DFT results

At the GGA-PBE level, a neutral Al interstitial in zinc-blende AlAs (F-43m) (32-atom cell, Al-rich) (remark: doubtful: it includes the strain energy of another functional's geometry) shows a defect formation enthalpy ΔH_f of 3.58 eV.